DFT results

When a Sb-for-Si substitution (6-fold site) in Fe3Al2Si3 in P-1 (1 in 12) is calculated with r²SCAN (remark: doubtful), the lattice constant a is 4.609 Å, the lattice constant b is 6.326 Å, the lattice constant c is 7.473 Å, the mean distance from the doped site to its 6 nearest neighbours is 2.532 Å and the change in volume per atom is 3.190 %.

We ran HSE06 on a neutral Rh-site vacancy in La4RhGa3 in Pmm2 (32-atom cell, from the pure elements) (remark: doubtful: it includes the strain energy of another functional's geometry) and found that its defect formation energy is 2.12 eV.

When a Ni-for-Pt substitution in Ba2PtZn2 in C2/m (1 in 6) is calculated with HSE06, the density of states within about 0.4 eV of the Fermi level is 0.559 states/eV per atom.

When a PtNi2(0 0 1) slab in I41/amd (16.5 Å film) is calculated with r²SCAN, the density of states within about 0.2 eV of the Fermi level is 1.104 states/eV per atom, the spin polarisation near the Fermi level is -74.13 % and the largest spin moment on one atom is 0.928 μB.

When a Fe3Pt2Ni(1 1 0) slab in P4/mmm (7.5 Å film) is calculated with HSE06, the density of states within about 0.2 eV of the Fermi level is 0.306 states/eV per atom, the spin polarisation near the Fermi level is -20.26 % and the largest spin moment on one atom is 3.534 μB.

We ran LDA on a La2SbTe3(1 0 0) slab in P4/nmm (6.6 Å film) (remark: doubtful: it includes the strain energy of another functional's geometry) and found that its surface energy is 0.96 J/m2.

When the (10-10) surface of Ge2Si in P-3m1 (13.7 Å film, hydrogen-capped) is calculated with HSE06, the distance between the film's outermost nuclei other than H is 12.59 Å and the shortest distance between two atoms other than H is 2.350 Å.

We ran PBEsol on Co4Ni5Cu in Cm and found that its mean distance from Ni to its 12 nearest neighbours is 2.458 Å.

We ran PBEsol on a rutile SnO2(1 0 1) slab in P42/mnm (5.3 Å film) and found that its ionization energy is 7.37 eV. Experiment gives SnO2 (P42/mnm) an ionisation energy of 8.6 eV.

We ran r²SCAN on ZrCoGe in Pnma and found that its volume is 15.3 Å³/atom.

We ran r²SCAN on a neutral Sn-site vacancy in Au3InSnBi in R3 (24-atom cell) and found that its density of states within about 0.4 eV of the Fermi level is 0.377 states/eV per atom.

When S substituting for Sb in Y3Cu3Sb4 in I-43d (1 in 16) is calculated with r²SCAN (remark: doubtful), the substitution energy is -0.10 eV.

When K2Cd2F2BrCl3 in Pm is calculated with HSE06, the volume is 27.9 Å³/atom.

When a neutral Ti interstitial in Ba2TiSnO6 in Fm-3m (40-atom cell) is calculated with MGGAC, the net spin moment of the cell is 1.995 μB and the largest spin moment on one atom is 1.053 μB.

We ran PBEsol on an IrAsTe(0 0 1) slab in P21/c (9.3 Å film) and found that its surface energy is 1.05 J/m2.

When neutral H in an interstitial position in NbCo4Au in F-43m (24-atom cell, from the pure elements) is calculated with PBEsol, the defect formation energy is 0.23 eV.